DFT results

Task: estimate the LAK on r2SCAN geometries result for an O atom (bonded to 2 In, 1 Ga and 1 Zn; 2.92 Å from the defect) at an O vacancy holding one H (charge +1; as H on metal; the missing O was bonded to 3 In and 1 Ga; nearest metals In at 2.2 Å, Ga at 2.3 Å, In at 2.3 Å, In at 2.7 Å and Ga at 3.6 Å) in amorphous InGaZnO4 (remark: such values missed their lab check; a learned potential made the glass).
Answer: ¹⁷O NMR quadrupolar coupling parameter C_Q -3.34 MHz